First-principles data

formula & theory & remark & result \\
\hline
amorphous lanthanum hafnium bismuth oxide (Hf/(La+Hf+Bi) = 0.36, Bi/(La+Hf+Bi) = 0.14) & r2SCAN+rVV10 & a learned potential made the glass; this method failed its lab check; its conductivities tend to be low & Allen–Feldman thermal conductivity κAF at T = 100 K 0.381 W/m-K; Allen–Feldman thermal conductivity κAF at T = 150 K 0.504 W/m-K; Allen–Feldman thermal conductivity κAF at T = 200 K 0.590 W/m-K; Allen–Feldman thermal conductivity κAF at T = 250 K 0.648 W/m-K; Allen–Feldman thermal conductivity κAF at T = 400 K 0.733 W/m-K; Allen–Feldman thermal conductivity κAF at T = 500 K 0.758 W/m-K \\
amorphous Hf57Al31Ti6Zr6 oxide & r2SCAN+rVV10 & a learned potential made the glass; this method failed its lab check; its conductivities tend to be low & Allen–Feldman thermal conductivity κAF at T = 600 K 1.05 W/m-K \\
amorphous zirconium bismuth titanium oxide (Bi/(Zr+Bi+Ti) = 0.25, Ti/(Zr+Bi+Ti) = 0.25) & r2SCAN+rVV10 & a learned potential made the glass; this method failed its lab check; its conductivities tend to be low & Allen–Feldman thermal conductivity κAF at T = 100 K 0.389 W/m-K; Allen–Feldman thermal conductivity κAF at T = 150 K 0.563 W/m-K; Allen–Feldman thermal conductivity κAF at T = 200 K 0.692 W/m-K; Allen–Feldman thermal conductivity κAF at T = 250 K 0.783 W/m-K; Allen–Feldman thermal conductivity κAF at T = 400 K 0.925 W/m-K; Allen–Feldman thermal conductivity κAF at T = 500 K 0.968 W/m-K \\
amorphous silicon phosphorus yttrium oxide (P/(Si+P+Y) = 0.25, Y/(Si+P+Y) = 0.12) & r2SCAN+rVV10 & a learned potential made the glass; this method failed its lab check; its conductivities tend to be low & Allen–Feldman thermal conductivity κAF at T = 100 K 0.405 W/m-K; Allen–Feldman thermal conductivity κAF at T = 150 K 0.544 W/m-K; Allen–Feldman thermal conductivity κAF at T = 200 K 0.638 W/m-K; Allen–Feldman thermal conductivity κAF at T = 250 K 0.707 W/m-K; Allen–Feldman thermal conductivity κAF at T = 400 K 0.832 W/m-K; Allen–Feldman thermal conductivity κAF at T = 500 K 0.879 W/m-K \\
amorphous Zn41In28Sn24W7 oxide & r2SCAN+rVV10 & a learned potential made the glass; this method failed its lab check; its conductivities tend to be low & Allen–Feldman thermal conductivity κAF at T = 600 K 0.806 W/m-K \\
amorphous Sb-Te-As (39 at.% Te and 22 at.% As, balance Sb) & r2SCAN+rVV10 & a learned potential made the glass; this method failed its lab check; its conductivities tend to be low & Allen–Feldman thermal conductivity κAF at T = 100 K 0.148 W/m-K; Allen–Feldman thermal conductivity κAF at T = 150 K 0.154 W/m-K; Allen–Feldman thermal conductivity κAF at T = 200 K 0.156 W/m-K; Allen–Feldman thermal conductivity κAF at T = 250 K 0.157 W/m-K; Allen–Feldman thermal conductivity κAF at T = 400 K 0.158 W/m-K; Allen–Feldman thermal conductivity κAF at T = 500 K 0.159 W/m-K \\
amorphous hafnium titanium scandium oxide (Ti/(Hf+Ti+Sc) = 0.15, Sc/(Hf+Ti+Sc) = 0.11) & r2SCAN+rVV10 & a learned potential made the glass; this method failed its lab check; its conductivities tend to be low & Allen–Feldman thermal conductivity κAF at T = 100 K 0.397 W/m-K; Allen–Feldman thermal conductivity κAF at T = 150 K 0.568 W/m-K; Allen–Feldman thermal conductivity κAF at T = 200 K 0.701 W/m-K; Allen–Feldman thermal conductivity κAF at T = 250 K 0.798 W/m-K; Allen–Feldman thermal conductivity κAF at T = 400 K 0.956 W/m-K; Allen–Feldman thermal conductivity κAF at T = 500 K 1.00 W/m-K \\
amorphous hafnium lanthanum silicon aluminum oxide (La/(Hf+La+Si+Al) = 0.23, Si/(Hf+La+Si+Al) = 0.14, Al/(Hf+La+Si+Al) = 0.05) & r2SCAN+rVV10 & a learned potential made the glass; this method failed its lab check; its conductivities tend to be low & Allen–Feldman thermal conductivity κAF at T = 100 K 0.374 W/m-K; Allen–Feldman thermal conductivity κAF at T = 150 K 0.503 W/m-K; Allen–Feldman thermal conductivity κAF at T = 200 K 0.599 W/m-K; Allen–Feldman thermal conductivity κAF at T = 250 K 0.667 W/m-K; Allen–Feldman thermal conductivity κAF at T = 400 K 0.777 W/m-K; Allen–Feldman thermal conductivity κAF at T = 500 K 0.811 W/m-K \\
amorphous GeSiS (atomic ratio Ge:Si:S = 50:20:30) & r2SCAN+rVV10 & a learned potential made the glass; this method failed its lab check; its conductivities tend to be low & Allen–Feldman thermal conductivity κAF at T = 100 K 0.251 W/m-K; Allen–Feldman thermal conductivity κAF at T = 150 K 0.284 W/m-K; Allen–Feldman thermal conductivity κAF at T = 200 K 0.298 W/m-K; Allen–Feldman thermal conductivity κAF at T = 250 K 0.306 W/m-K; Allen–Feldman thermal conductivity κAF at T = 400 K 0.315 W/m-K; Allen–Feldman thermal conductivity κAF at T = 500 K 0.317 W/m-K \\
amorphous Ga26Ge12Te62 & r2SCAN+rVV10 & a learned potential made the glass; this method failed its lab check; its conductivities tend to be low & Allen–Feldman thermal conductivity κAF at T = 600 K 0.144 W/m-K \\
amorphous indium hafnium oxide (Hf/(In+Hf) = 0.26) & r2SCAN+rVV10 & a learned potential made the glass; this method failed its lab check; its conductivities tend to be low & Allen–Feldman thermal conductivity κAF at T = 100 K 0.437 W/m-K; Allen–Feldman thermal conductivity κAF at T = 150 K 0.582 W/m-K; Allen–Feldman thermal conductivity κAF at T = 200 K 0.685 W/m-K; Allen–Feldman thermal conductivity κAF at T = 250 K 0.757 W/m-K; Allen–Feldman thermal conductivity κAF at T = 400 K 0.866 W/m-K; Allen–Feldman thermal conductivity κAF at T = 500 K 0.899 W/m-K \\
amorphous ITO (Sn:In = 56:44) & r2SCAN+rVV10 & a learned potential made the glass; this method failed its lab check; its conductivities tend to be low & Allen–Feldman thermal conductivity κAF at T = 600 K 0.908 W/m-K \\